Relaxed structures from a DFT study of Sn on Nb's site at the 1/2⟨111⟩ edge dislocation in Nb (Im-3m)

They can include metastable forms and reference structures, such as a clean host or a free molecule. Learned potentials proposed many of the starting structures, and made any amorphous part.

The defect in the dipole's cell (Nb413Sn), relaxed in PBEsol with the first 233 atoms held:
414
Lattice="32.6508 0 0 0.5205 27.8185 -2.6723 0 0 8.0168" pbc="T T T"
Nb 3.41 17.716 -1.375
Nb 6.192 17.789 -1.361
Nb 11.954 26.943 -1.353
Nb 9.033 27.004 -1.351
Nb 8.995 17.804 -1.336
Nb 3.279 22.367 -1.34
Nb 6.155 22.422 -1.344
Nb 9.017 22.437 -1.348
Nb 32.827 26.71 -1.335
Nb 3.171 26.859 -1.346
Nb 6.121 26.969 -1.348
Nb 3.302 5.685 -0.053
Nb 6.39 5.885 -0.086
Nb 30.233 0.993 -0.014
Nb 0.581 1.146 -0.026
Nb 15.481 1.141 0.003
Nb 3.584 1.307 -0.032
Nb 12.477 1.31 0.004
Nb 6.557 1.438 -0.029
Nb 9.505 1.443 -0.002
Nb 21.5 5.403 -0.008
Nb 24.36 5.384 -0.013
Nb 27.224 5.407 -0.016
Nb 18.624 5.462 0.002
Nb 30.104 5.469 -0.021
Nb 0.351 5.561 -0.037
Nb 15.724 5.557 0.021
Nb 12.765 5.692 0.037
Nb 29.946 10.129 0.016
Nb 32.67 10.267 0.012
Nb 2.693 10.448 0
Nb 13.425 10.468 -0.014
Nb 5.356 10.669 -0.003
Nb 10.761 10.688 -0.009
Nb 8.059 10.792 -0.005
Nb 2.559 15.285 -0.034
Nb 5.293 15.411 -0.029
Nb 10.831 15.423 0.014
Nb 8.061 15.461 -0.008
Nb 2.405 20.04 -0.023
Nb 5.227 20.105 -0.019
Nb 8.063 20.132 -0.009
Nb 10.899 20.116 -0.001
Nb 2.25 24.59 0.007
Nb 5.172 24.683 -0.001
Nb 8.065 24.728 -0.011
Nb 10.952 24.707 -0.021
Nb 9.659 5.895 0.06
Nb 4.67 8.166 1.25
Nb 7.227 8.385 1.241
Nb 20.5 3.145 1.339
Nb 23.394 3.094 1.328
Nb 26.281 3.11 1.319
Nb 17.57 3.249 1.349
Nb 29.187 3.184 1.31
Nb 32.135 3.3 1.299
Nb 2.482 3.455 1.286
Nb 5.515 3.633 1.29
Nb 8.533 3.694 1.328
Nb 20.587 7.726 1.312
Nb 23.418 7.691 1.316
Nb 26.255 7.699 1.328
Nb 29.085 7.746 1.334
Nb 17.778 7.8 1.318
Nb 31.895 7.833 1.331
Nb 15.009 7.916 1.344
Nb 2.006 7.959 1.305
Nb 1.711 12.812 1.332
Nb 4.395 12.996 1.317
Nb 12.624 12.958 1.338
Nb 7.131 13.103 1.322
Nb 9.905 13.091 1.343
Nb 1.579 17.634 1.296
Nb 4.333 17.747 1.3
Nb 7.125 17.8 1.319
Nb 9.928 17.796 1.343
Nb 1.353 22.313 1.34
Nb 4.239 22.39 1.33
Nb 7.11 22.431 1.327
Nb 9.97 22.432 1.323
Nb 1.178 26.762 1.334
Nb 4.16 26.903 1.324
Nb 12.938 26.906 1.319
Nb 7.095 26.991 1.324
Nb 10.002 26.994 1.32
Nb 14.587 3.4 1.363
Nb 11.556 3.588 1.361
Nb 12.324 8.103 1.392
Nb 9.76 8.363 1.449
Nb 1.583 1.199 2.643
Nb 4.579 1.356 2.639
Nb 7.54 1.46 2.65
Nb 31.067 5.497 2.647
Nb 1.327 5.598 2.631
Nb 4.307 5.744 2.611
Nb 7.445 5.911 2.619
Nb 0.761 15.171 2.644
Nb 3.465 15.334 2.638
Nb 6.213 15.436 2.649
Nb 3.344 20.066 2.65
Nb 11.918 24.685 2.648
Nb 31.23 1.042 2.654
Nb 13.477 1.254 2.675
Nb 10.491 1.409 2.674
Nb 19.585 5.438 2.669
Nb 22.454 5.392 2.662
Nb 25.314 5.388 2.658
Nb 28.182 5.424 2.655
Nb 16.697 5.521 2.687
Nb 13.761 5.641 2.702
Nb 10.708 5.841 2.738
Nb 30.86 10.171 2.688
Nb 0.913 10.322 2.68
Nb 14.311 10.4 2.653
Nb 3.578 10.52 2.668
Nb 11.655 10.622 2.663
Nb 6.257 10.727 2.669
Nb 8.96 10.781 2.669
Nb 11.748 15.392 2.689
Nb 8.987 15.458 2.673
Nb 6.172 20.118 2.656
Nb 9.008 20.131 2.667
Nb 32.925 24.504 2.688
Nb 3.228 24.626 2.676
Nb 6.139 24.705 2.668
Nb 9.026 24.729 2.659
Nb 5.519 8.267 3.889
Nb 21.468 3.121 4.008
Nb 24.356 3.092 3.997
Nb 27.246 3.13 3.988
Nb 18.552 3.208 4.018
Nb 30.165 3.218 3.98
Nb 0.478 3.348 3.967
Nb 15.587 3.345 4.031
Nb 3.492 3.516 3.958
Nb 12.568 3.525 4.036
Nb 6.523 3.672 3.973
Nb 9.539 3.677 4.014
Nb 21.529 7.71 3.985
Nb 24.364 7.689 3.992
Nb 27.2 7.711 4.003
Nb 18.711 7.77 3.987
Nb 30.025 7.771 4.008
Nb 0.172 7.871 3.996
Nb 15.926 7.873 4.006
Nb 2.905 8.016 3.965
Nb 13.208 8.029 4.043
Nb 8.07 8.384 3.988
Nb 32.579 12.689 4.011
Nb 2.602 12.876 4
Nb 5.299 13.046 3.986
Nb 8.057 13.111 4.001
Nb 10.819 13.059 4.019
Nb 2.492 17.678 3.969
Nb 5.261 17.772 3.977
Nb 8.06 17.805 4
Nb 10.86 17.782 4.021
Nb 2.317 22.342 4.008
Nb 5.198 22.408 4.001
Nb 8.063 22.436 3.999
Nb 10.923 22.423 3.994
Nb 31.825 26.657 4.012
Nb 2.176 26.812 4.002
Nb 5.144 26.94 3.997
Nb 13.928 26.86 3.991
Nb 8.065 27.003 3.995
Nb 10.976 26.972 3.992
Nb 10.613 8.295 4.126
Nb 29.24 0.946 5.333
Nb 32.231 1.093 5.322
Nb 14.479 1.197 5.348
Nb 2.585 1.254 5.315
Nb 5.571 1.402 5.312
Nb 11.483 1.362 5.349
Nb 8.523 1.462 5.334
Nb 20.543 5.418 5.339
Nb 23.407 5.386 5.333
Nb 26.268 5.395 5.329
Nb 29.142 5.445 5.326
Nb 32.032 5.528 5.313
Nb 2.31 5.639 5.299
Nb 5.342 5.82 5.266
Nb 15.199 10.337 5.321
Nb 1.804 10.383 5.349
Nb 12.541 10.544 5.335
Nb 4.464 10.599 5.34
Nb 9.86 10.743 5.339
Nb 7.158 10.771 5.339
Nb 1.658 15.23 5.313
Nb 4.376 15.377 5.312
Nb 7.136 15.454 5.328
Nb 1.47 20.009 5.324
Nb 4.285 20.088 5.324
Nb 7.117 20.128 5.332
Nb 9.954 20.126 5.343
Nb 4.203 24.656 5.346
Nb 7.102 24.72 5.337
Nb 9.988 24.722 5.328
Nb 17.661 5.49 5.352
Nb 14.746 5.596 5.37
Nb 11.752 5.76 5.393
Nb 8.58 5.912 5.356
Nb 31.768 10.217 5.36
Nb 9.91 15.445 5.353
Nb 1.266 24.55 5.356
Nb 31.147 3.257 6.648
Nb 1.477 3.4 6.634
Nb 4.504 3.579 6.631
Nb 3.794 8.084 6.621
Nb 6.368 8.347 6.551
Nb 22.432 3.104 6.676
Nb 25.318 3.097 6.667
Nb 19.529 3.174 6.687
Nb 28.215 3.155 6.657
Nb 16.581 3.294 6.699
Nb 13.58 3.459 6.709
Nb 10.547 3.64 6.699
Nb 7.53 3.692 6.659
Nb 19.647 7.746 6.658
Nb 22.473 7.699 6.658
Nb 25.31 7.691 6.669
Nb 28.143 7.726 6.677
Nb 16.848 7.834 6.669
Nb 30.961 7.8 6.679
Nb 1.093 7.912 6.66
Nb 14.101 7.968 6.701
Nb 8.903 8.386 6.742
Nb 0.82 12.751 6.68
Nb 3.497 12.938 6.667
Nb 11.725 13.014 6.689
Nb 6.211 13.083 6.66
Nb 8.982 13.107 6.681
Nb 11.458 8.194 6.768
Nb 22.566 17.083 -1.365
Nb 27.966 17.218 -1.35
Nb 19.889 17.281 -1.355
Nb 30.634 17.416 -1.364
Nb 0.672 17.583 -1.375
Nb 20.696 22.042 -1.417
Nb 17.664 22.241 -1.382
Nb 11.877 22.415 -1.352
Nb 14.745 22.355 -1.361
Nb 20.934 26.453 -1.36
Nb 17.94 26.641 -1.363
Nb 14.931 26.812 -1.356
Nb 25.258 17.084 -1.345
Nb 17.216 17.489 -1.336
Nb 14.527 17.649 -1.319
Nb 11.781 17.759 -1.319
Nb 23.924 21.907 -1.35
Nb 27.14 22.012 -1.296
Nb 30.137 22.17 -1.321
Nb 33.045 22.28 -1.329
Nb 23.889 26.355 -1.332
Nb 26.841 26.42 -1.316
Nb 29.828 26.56 -1.324
Nb 21.756 19.512 -0.216
Nb 19.185 19.797 -0.072
Nb 24.346 0.817 -0.001
Nb 21.438 0.855 -0.001
Nb 27.268 0.876 -0.006
Nb 18.487 0.974 -0.002
Nb 21.577 10.043 -0.039
Nb 24.376 10.018 -0.02
Nb 27.174 10.042 0.004
Nb 18.808 10.133 -0.044
Nb 16.091 10.275 -0.032
Nb 24.398 14.685 -0.039
Nb 21.624 14.779 -0.033
Nb 27.134 14.777 -0.004
Nb 18.915 14.922 -0.025
Nb 29.834 14.928 -0.015
Nb 16.245 15.124 -0.003
Nb 32.514 15.113 -0.024
Nb 13.558 15.298 0.014
Nb 29.543 19.788 0.005
Nb 32.264 19.929 -0.015
Nb 16.474 19.961 -0.027
Nb 13.703 20.064 0.002
Nb 22.877 24.127 -0.018
Nb 25.92 24.148 0.022
Nb 19.853 24.294 -0.048
Nb 28.947 24.307 0.028
Nb 16.833 24.495 -0.046
Nb 31.943 24.464 0.019
Nb 13.865 24.633 -0.032
Nb 24.324 19.452 0.107
Nb 26.898 19.569 0.087
Nb 21.723 21.941 1.241
Nb 20.696 12.439 1.29
Nb 23.455 12.366 1.309
Nb 26.227 12.382 1.332
Nb 28.974 12.474 1.343
Nb 17.976 12.579 1.298
Nb 31.682 12.631 1.341
Nb 15.297 12.762 1.314
Nb 23.477 17.009 1.294
Nb 26.177 17.119 1.325
Nb 20.761 17.216 1.318
Nb 28.86 17.279 1.312
Nb 18.11 17.421 1.325
Nb 31.525 17.476 1.304
Nb 15.426 17.596 1.344
Nb 18.649 22.2 1.274
Nb 31.106 22.211 1.348
Nb 15.711 22.329 1.299
Nb 12.831 22.398 1.319
Nb 21.924 26.402 1.32
Nb 18.946 26.573 1.31
Nb 30.831 26.613 1.345
Nb 15.933 26.756 1.314
Nb 12.702 17.731 1.357
Nb 25.119 21.945 1.351
Nb 28.169 22.08 1.362
Nb 24.866 26.359 1.354
Nb 27.833 26.466 1.354
Nb 22.508 10.031 2.638
Nb 19.726 10.097 2.628
Nb 16.99 10.225 2.634
Nb 22.541 14.742 2.636
Nb 19.816 14.881 2.638
Sn 22.606 19.424 2.553
Nb 19.925 19.73 2.561
Nb 17.324 19.918 2.646
Nb 20.876 24.207 2.619
Nb 17.829 24.435 2.625
Nb 14.844 24.596 2.637
Nb 22.409 0.828 2.671
Nb 25.315 0.826 2.669
Nb 19.478 0.925 2.671
Nb 28.25 0.909 2.665
Nb 16.489 1.084 2.674
Nb 25.309 10.019 2.661
Nb 28.101 10.068 2.682
Nb 25.305 14.734 2.659
Nb 28.037 14.817 2.665
Nb 30.726 14.989 2.653
Nb 17.135 15.056 2.662
Nb 14.457 15.242 2.683
Nb 27.827 19.646 2.723
Nb 30.435 19.837 2.673
Nb 0.548 19.97 2.653
Nb 14.637 20.033 2.671
Nb 11.831 20.105 2.675
Nb 23.898 24.108 2.677
Nb 26.928 24.199 2.7
Nb 29.947 24.364 2.701
Nb 25.297 19.476 2.795
Nb 19.633 22.127 3.938
Nb 21.614 12.406 3.96
Nb 24.38 12.367 3.987
Nb 27.146 12.406 4.007
Nb 18.876 12.525 3.962
Nb 29.881 12.52 4.017
Nb 16.188 12.699 3.981
Nb 13.516 12.892 4.001
Nb 21.649 17.115 4.012
Nb 24.389 17.065 3.992
Nb 27.073 17.155 3.995
Nb 29.746 17.346 3.987
Nb 18.978 17.358 3.997
Nb 16.319 17.539 4.02
Nb 32.422 17.531 3.971
Nb 13.618 17.693 4.029
Nb 22.843 21.945 3.971
Nb 29.142 22.13 4.038
Nb 32.078 22.242 4.019
Nb 16.674 22.292 3.976
Nb 13.79 22.381 3.989
Nb 22.904 26.377 3.998
Nb 25.851 26.387 4.029
Nb 19.942 26.512 3.981
Nb 28.826 26.51 4.022
Nb 16.937 26.699 3.983
Nb 26.085 21.953 4.069
Nb 20.943 19.628 5.145
Nb 23.376 0.816 5.343
Nb 26.289 0.847 5.339
Nb 20.46 0.883 5.343
Nb 17.491 1.024 5.344
Nb 23.441 10.019 5.317
Nb 26.241 10.028 5.341
Nb 20.648 10.07 5.302
Nb 17.894 10.175 5.303
Nb 23.459 14.737 5.313
Nb 26.226 14.741 5.338
Nb 20.707 14.788 5.323
Nb 28.937 14.871 5.334
Nb 18.023 14.997 5.327
Nb 31.62 15.049 5.322
Nb 15.35 15.181 5.349
Nb 23.544 19.458 5.314
Nb 18.295 19.859 5.307
Nb 31.353 19.885 5.335
Nb 15.554 20.004 5.348
Nb 12.771 20.087 5.35
Nb 21.88 24.185 5.317
Nb 18.844 24.362 5.296
Nb 15.837 24.547 5.305
Nb 12.887 24.664 5.317
Nb 29.026 10.094 5.358
Nb 12.652 15.349 5.36
Nb 28.663 19.72 5.387
Nb 24.9 24.127 5.351
Nb 27.934 24.249 5.375
Nb 30.947 24.412 5.368
Nb 26.08 19.492 5.462
Nb 22.532 12.38 6.642
Nb 19.785 12.476 6.634
Nb 17.079 12.639 6.647
Nb 25.302 12.368 6.667
Nb 28.062 12.437 6.684
Nb 30.784 12.574 6.688
Nb 14.406 12.826 6.666

The defect in the dipole's cell (Nb413Sn), relaxed in PBEsol with the first 233 atoms held:
414
Lattice="32.6508 0 0 0.5205 27.8185 -2.6723 0 0 8.0168" pbc="T T T"
Nb 3.41 17.716 -1.375
Nb 6.192 17.789 -1.361
Nb 11.879 22.409 -1.353
Nb 14.924 26.809 -1.356
Nb 11.954 26.943 -1.353
Nb 9.033 27.004 -1.351
Nb 8.995 17.804 -1.336
Nb 11.789 17.762 -1.32
Nb 3.279 22.367 -1.34
Nb 6.155 22.422 -1.344
Nb 9.017 22.437 -1.348
Nb 32.827 26.71 -1.335
Nb 3.171 26.859 -1.346
Nb 6.121 26.969 -1.348
Nb 3.302 5.685 -0.053
Nb 6.39 5.885 -0.086
Nb 30.233 0.993 -0.014
Nb 0.581 1.146 -0.026
Nb 15.481 1.141 0.003
Nb 3.584 1.307 -0.032
Nb 12.477 1.31 0.004
Nb 6.557 1.438 -0.029
Nb 9.505 1.443 -0.002
Nb 21.5 5.403 -0.008
Nb 24.36 5.384 -0.013
Nb 27.224 5.407 -0.016
Nb 18.624 5.462 0.002
Nb 30.104 5.469 -0.021
Nb 0.351 5.561 -0.037
Nb 15.724 5.557 0.021
Nb 12.765 5.692 0.037
Nb 16.091 10.279 -0.03
Nb 32.67 10.267 0.012
Nb 2.693 10.448 0
Nb 13.425 10.468 -0.014
Nb 5.356 10.669 -0.003
Nb 10.761 10.688 -0.009
Nb 8.059 10.792 -0.005
Nb 2.559 15.285 -0.034
Nb 5.293 15.411 -0.029
Nb 10.831 15.423 0.014
Nb 8.061 15.461 -0.008
Nb 2.405 20.04 -0.023
Nb 5.227 20.105 -0.019
Nb 8.063 20.132 -0.009
Nb 10.899 20.116 -0.001
Nb 2.25 24.59 0.007
Nb 5.172 24.683 -0.001
Nb 8.065 24.728 -0.011
Nb 10.952 24.707 -0.021
Nb 9.659 5.895 0.06
Nb 4.67 8.166 1.25
Nb 7.227 8.385 1.241
Nb 20.5 3.145 1.339
Nb 23.394 3.094 1.328
Nb 26.281 3.11 1.319
Nb 17.57 3.249 1.349
Nb 29.187 3.184 1.31
Nb 32.135 3.3 1.299
Nb 2.482 3.455 1.286
Nb 5.515 3.633 1.29
Nb 8.533 3.694 1.328
Nb 20.587 7.726 1.312
Nb 23.418 7.691 1.316
Nb 26.255 7.699 1.328
Nb 29.085 7.746 1.334
Nb 17.778 7.8 1.318
Nb 31.895 7.833 1.331
Nb 15.009 7.916 1.344
Nb 2.006 7.959 1.305
Nb 1.711 12.812 1.332
Nb 4.395 12.996 1.317
Nb 12.624 12.958 1.338
Nb 7.131 13.103 1.322
Nb 9.905 13.091 1.343
Nb 4.333 17.747 1.3
Nb 7.125 17.8 1.319
Nb 9.928 17.796 1.343
Nb 4.239 22.39 1.33
Nb 7.11 22.431 1.327
Nb 9.97 22.432 1.323
Nb 1.178 26.762 1.334
Nb 4.16 26.903 1.324
Nb 12.938 26.906 1.319
Nb 7.095 26.991 1.324
Nb 10.002 26.994 1.32
Nb 14.587 3.4 1.363
Nb 11.556 3.588 1.361
Nb 12.324 8.103 1.392
Nb 9.76 8.363 1.449
Nb 1.583 1.199 2.643
Nb 4.579 1.356 2.639
Nb 7.54 1.46 2.65
Nb 31.067 5.497 2.647
Nb 1.327 5.598 2.631
Nb 4.307 5.744 2.611
Nb 7.445 5.911 2.619
Nb 3.465 15.334 2.638
Nb 6.213 15.436 2.649
Nb 3.344 20.066 2.65
Nb 11.918 24.685 2.648
Nb 31.23 1.042 2.654
Nb 16.484 1.085 2.673
Nb 13.477 1.254 2.675
Nb 10.491 1.409 2.674
Nb 19.585 5.438 2.669
Nb 22.454 5.392 2.662
Nb 25.314 5.388 2.658
Nb 28.182 5.424 2.655
Nb 16.697 5.521 2.687
Nb 13.761 5.641 2.702
Nb 10.708 5.841 2.738
Nb 30.86 10.171 2.688
Nb 0.913 10.322 2.68
Nb 14.311 10.4 2.653
Nb 3.578 10.52 2.668
Nb 11.655 10.622 2.663
Nb 6.257 10.727 2.669
Nb 8.96 10.781 2.669
Nb 11.748 15.392 2.689
Nb 8.987 15.458 2.673
Nb 6.172 20.118 2.656
Nb 9.008 20.131 2.667
Nb 11.842 20.102 2.672
Nb 3.228 24.626 2.676
Nb 6.139 24.705 2.668
Nb 9.026 24.729 2.659
Nb 5.519 8.267 3.889
Nb 21.468 3.121 4.008
Nb 24.356 3.092 3.997
Nb 27.246 3.13 3.988
Nb 18.552 3.208 4.018
Nb 30.165 3.218 3.98
Nb 0.478 3.348 3.967
Nb 15.587 3.345 4.031
Nb 3.492 3.516 3.958
Nb 12.568 3.525 4.036
Nb 6.523 3.672 3.973
Nb 9.539 3.677 4.014
Nb 21.529 7.71 3.985
Nb 24.364 7.689 3.992
Nb 27.2 7.711 4.003
Nb 18.711 7.77 3.987
Nb 30.025 7.771 4.008
Nb 0.172 7.871 3.996
Nb 15.926 7.873 4.006
Nb 2.905 8.016 3.965
Nb 13.208 8.029 4.043
Nb 8.07 8.384 3.988
Nb 2.602 12.876 4
Nb 13.518 12.897 4.004
Nb 5.299 13.046 3.986
Nb 8.057 13.111 4.001
Nb 10.819 13.059 4.019
Nb 2.492 17.678 3.969
Nb 5.261 17.772 3.977
Nb 8.06 17.805 4
Nb 10.86 17.782 4.021
Nb 2.317 22.342 4.008
Nb 5.198 22.408 4.001
Nb 8.063 22.436 3.999
Nb 10.923 22.423 3.994
Nb 2.176 26.812 4.002
Nb 5.144 26.94 3.997
Nb 13.928 26.86 3.991
Nb 8.065 27.003 3.995
Nb 10.976 26.972 3.992
Nb 10.613 8.295 4.126
Nb 32.231 1.093 5.322
Nb 14.479 1.197 5.348
Nb 2.585 1.254 5.315
Nb 5.571 1.402 5.312
Nb 11.483 1.362 5.349
Nb 8.523 1.462 5.334
Nb 20.543 5.418 5.339
Nb 23.407 5.386 5.333
Nb 26.268 5.395 5.329
Nb 29.142 5.445 5.326
Nb 32.032 5.528 5.313
Nb 2.31 5.639 5.299
Nb 5.342 5.82 5.266
Nb 15.199 10.337 5.321
Nb 1.804 10.383 5.349
Nb 12.541 10.544 5.335
Nb 4.464 10.599 5.34
Nb 9.86 10.743 5.339
Nb 7.158 10.771 5.339
Nb 1.658 15.23 5.313
Nb 4.376 15.377 5.312
Nb 7.136 15.454 5.328
Nb 4.285 20.088 5.324
Nb 7.117 20.128 5.332
Nb 9.954 20.126 5.343
Nb 4.203 24.656 5.346
Nb 7.102 24.72 5.337
Nb 9.988 24.722 5.328
Nb 12.888 24.658 5.317
Nb 17.661 5.49 5.352
Nb 14.746 5.596 5.37
Nb 11.752 5.76 5.393
Nb 8.58 5.912 5.356
Nb 31.768 10.217 5.36
Nb 9.91 15.445 5.353
Nb 12.66 15.353 5.362
Nb 1.266 24.55 5.356
Nb 31.147 3.257 6.648
Nb 1.477 3.4 6.634
Nb 4.504 3.579 6.631
Nb 3.794 8.084 6.621
Nb 6.368 8.347 6.551
Nb 22.432 3.104 6.676
Nb 25.318 3.097 6.667
Nb 19.529 3.174 6.687
Nb 28.215 3.155 6.657
Nb 16.581 3.294 6.699
Nb 13.58 3.459 6.709
Nb 10.547 3.64 6.699
Nb 7.53 3.692 6.659
Nb 19.647 7.746 6.658
Nb 22.473 7.699 6.658
Nb 25.31 7.691 6.669
Nb 28.143 7.726 6.677
Nb 16.848 7.834 6.669
Nb 30.961 7.8 6.679
Nb 1.093 7.912 6.66
Nb 14.101 7.968 6.701
Nb 8.903 8.386 6.742
Nb 0.82 12.751 6.68
Nb 3.497 12.938 6.667
Nb 11.725 13.014 6.689
Nb 6.211 13.083 6.66
Nb 8.982 13.107 6.681
Nb 11.458 8.194 6.768
Nb 25.294 17.078 -1.356
Nb 27.967 17.217 -1.354
Nb 30.639 17.408 -1.364
Nb 0.673 17.582 -1.378
Nb 20.62 22.074 -1.406
Nb 17.642 22.252 -1.368
Nb 14.751 22.352 -1.359
Nb 20.936 26.46 -1.367
Nb 17.936 26.644 -1.363
Nb 22.554 17.056 -1.328
Nb 19.873 17.293 -1.345
Nb 17.219 17.484 -1.326
Nb 14.535 17.652 -1.317
Nb 23.893 21.914 -1.341
Nb 27.122 22.011 -1.287
Nb 30.131 22.177 -1.315
Nb 33.047 22.278 -1.333
Nb 23.888 26.355 -1.342
Nb 26.836 26.415 -1.315
Nb 29.824 26.56 -1.325
Nb 21.811 19.549 -0.208
Nb 24.347 0.812 -0.004
Nb 21.44 0.851 -0.004
Nb 27.266 0.873 -0.007
Nb 18.487 0.974 -0.004
Nb 21.575 10.047 -0.038
Nb 24.374 10.014 -0.019
Nb 27.172 10.043 0.004
Nb 18.805 10.133 -0.043
Nb 29.945 10.129 0.015
Nb 21.614 14.74 -0.017
Nb 24.382 14.725 -0.024
Nb 27.138 14.772 -0.005
Nb 18.919 14.938 -0.02
Nb 29.834 14.928 -0.015
Nb 16.247 15.124 0.001
Nb 32.514 15.109 -0.026
Nb 13.56 15.302 0.014
Nb 24.389 19.445 0.044
Nb 19.202 19.803 -0.044
Nb 29.556 19.785 0.023
Nb 32.274 19.928 -0.019
Nb 16.48 19.965 0
Nb 13.71 20.061 0.004
Nb 22.886 24.143 -0.022
Nb 25.904 24.141 0.016
Nb 19.844 24.303 -0.048
Nb 28.939 24.305 0.028
Nb 16.823 24.498 -0.043
Nb 31.943 24.463 0.018
Nb 13.86 24.631 -0.03
Nb 26.935 19.564 0.091
Nb 21.715 21.975 1.249
Nb 20.695 12.436 1.292
Nb 23.453 12.364 1.307
Nb 26.224 12.38 1.332
Nb 28.974 12.476 1.342
Nb 17.976 12.584 1.3
Nb 31.682 12.63 1.341
Nb 15.298 12.765 1.316
Nb 23.471 17.045 1.313
Nb 26.165 17.117 1.32
Nb 20.786 17.219 1.321
Nb 28.859 17.287 1.315
Nb 18.115 17.432 1.336
Nb 31.529 17.475 1.302
Nb 1.58 17.631 1.295
Nb 18.639 22.198 1.291
Nb 31.118 22.213 1.344
Nb 1.359 22.313 1.336
Nb 15.707 22.322 1.309
Nb 12.834 22.396 1.319
Nb 21.924 26.407 1.311
Nb 24.872 26.352 1.346
Nb 18.939 26.586 1.306
Nb 30.828 26.613 1.345
Nb 15.929 26.758 1.314
Nb 15.438 17.603 1.352
Nb 12.707 17.731 1.355
Nb 25.013 21.901 1.367
Nb 28.155 22.074 1.362
Nb 27.831 26.461 1.356
Nb 22.636 19.457 2.486
Nb 22.506 10.027 2.64
Nb 19.725 10.097 2.629
Nb 16.989 10.225 2.636
Nb 22.538 14.746 2.645
Nb 25.318 14.686 2.64
Nb 19.813 14.867 2.645
Nb 0.759 15.173 2.644
Nb 20.084 19.735 2.592
Nb 17.395 19.917 2.64
Nb 0.542 19.969 2.65
Nb 20.857 24.235 2.625
Nb 17.825 24.444 2.624
Nb 14.843 24.594 2.638
Nb 22.413 0.83 2.669
Nb 25.317 0.825 2.669
Nb 19.478 0.927 2.667
Nb 28.25 0.91 2.665
Nb 25.309 10.02 2.662
Nb 28.103 10.064 2.682
Nb 28.04 14.82 2.665
Nb 30.728 14.987 2.652
Nb 17.141 15.065 2.666
Nb 14.461 15.246 2.683
Nb 27.77 19.652 2.723
Nb 30.449 19.845 2.66
Nb 14.637 20.033 2.674
Nb 23.876 24.111 2.662
Nb 26.921 24.182 2.698
Nb 29.95 24.362 2.698
Nb 32.936 24.512 2.686
Nb 25.194 19.455 2.821
Nb 22.754 21.904 3.924
Nb 19.633 22.152 3.946
Nb 21.61 12.407 3.967
Nb 24.378 12.358 3.992
Nb 27.147 12.403 4.012
Nb 18.876 12.528 3.969
Nb 29.881 12.52 4.016
Nb 16.189 12.702 3.982
Nb 32.576 12.691 4.011
Nb 24.387 16.999 3.966
Nb 21.659 17.156 3.995
Nb 27.086 17.165 3.988
Nb 29.752 17.345 3.977
Nb 19.007 17.36 3.998
Nb 16.332 17.546 4.014
Nb 32.422 17.53 3.97
Nb 13.623 17.695 4.029
Nb 26.146 21.967 4.044
Nb 29.168 22.134 4.024
Nb 16.68 22.292 3.968
Nb 32.082 22.251 4.014
Nb 13.79 22.373 3.988
Nb 22.909 26.369 3.994
Nb 25.848 26.373 4.029
Nb 19.943 26.52 3.979
Nb 28.826 26.51 4.024
Nb 16.932 26.702 3.984
Nb 31.831 26.665 4.014
Nb 20.813 19.657 5.218
Nb 23.381 0.815 5.341
Nb 26.289 0.844 5.34
Nb 20.462 0.887 5.341
Nb 17.488 1.03 5.344
Nb 29.238 0.951 5.336
Nb 23.439 10.021 5.319
Nb 26.242 10.026 5.342
Nb 20.647 10.067 5.303
Nb 17.894 10.179 5.304
Nb 23.46 14.718 5.318
Nb 20.718 14.828 5.311
Nb 26.222 14.75 5.338
Nb 28.937 14.868 5.333
Nb 18.03 14.997 5.331
Nb 31.619 15.048 5.321
Sn 23.492 19.38 5.277
Nb 18.24 19.868 5.313
Nb 31.35 19.885 5.332
Nb 1.48 20.005 5.321
Nb 15.569 19.997 5.341
Nb 12.771 20.085 5.347
Nb 21.875 24.158 5.296
Nb 18.826 24.38 5.296
Nb 15.828 24.552 5.306
Nb 29.025 10.097 5.358
Nb 15.357 15.186 5.351
Nb 28.715 19.722 5.369
Nb 24.895 24.103 5.359
Nb 27.934 24.245 5.373
Nb 30.949 24.418 5.369
Nb 26.179 19.513 5.467
Nb 22.531 12.38 6.64
Nb 19.781 12.478 6.635
Nb 17.081 12.641 6.65
Nb 25.303 12.369 6.669
Nb 28.062 12.436 6.685
Nb 30.783 12.572 6.688
Nb 14.408 12.829 6.667
